Computed values

Cs2CeAg2S4 in C2/m; r²SCAN+rVV10; energy of formation: -1.33 eV per atom
Pb2Cm2O7 in Fd-3m; r2SCAN; energy of formation: -2.20 eV per atom
Sc4NCl5 in C2/m, No. 12; r2SCAN; energy of formation: -2.12 eV per atom
Co7Fe in Immm, No. 71; r2SCAN; energy of formation: -0.05 eV per atom
HfMg6S8 in Fm-3m, No. 225; r2SCAN; energy of formation: -1.69 eV per atom
CoMg13 in C2/m, No. 12; r2SCAN; energy of formation: 0.05 eV per atom
FeNi6Pd2 in C2/m; r2SCAN; energy of formation: -0.03 eV per atom
Nb12Li7O24 in P-1, No. 2; r2SCAN; energy of formation: -2.60 eV per atom
C10H17NO5S in C2, No. 5; r²SCAN+rVV10; energy of formation: -0.42 eV per atom
GaCuPtNi in Pmmm, No. 47; r2SCAN; energy of formation: -0.39 eV per atom
Mg2Ru5SiP2 in P4/mbm; r2SCAN; energy of formation: -0.55 eV per atom
PbNa in I41/acd, No. 142; r2SCAN; energy of formation: -0.27 eV per atom [experiment: formation enthalpy = -11 kcal/mol (298 K)]
Ba28In11 in Imm2; r2SCAN; energy of formation: -0.40 eV per atom
Y2AsP in R-3m, No. 166; r2SCAN; energy of formation: -1.84 eV per atom
TiMn3Ag3S8 in R-3m, No. 166; r2SCAN; energy of formation: -0.78 eV per atom
NbPCl10 in P-1; r²SCAN+rVV10; energy of formation: -1.25 eV per atom
Ag6Al in C2/m; r2SCAN; energy of formation: -0.02 eV per atom
AuRhMg3 in Cmcm, No. 63; r2SCAN; energy of formation: -0.47 eV per atom
Nb5Mo4Co in P4/mmm; r2SCAN; energy of formation: -0.10 eV per atom
Ba2Au4GeSb3 in P-4m2; r²SCAN+rVV10; energy of formation: -0.64 eV per atom
InPd3Ca2Ge4 in P-4m2, No. 115; r2SCAN; energy of formation: -0.61 eV per atom
Y2CuAl3 in P3m1; r2SCAN; energy of formation: -0.48 eV per atom
Nb4CoTe4 in Pbam, No. 55; r²SCAN+rVV10; energy of formation: -0.48 eV per atom
Zn2Sr6N in P21/c, No. 14; r2SCAN; energy of formation: -0.30 eV per atom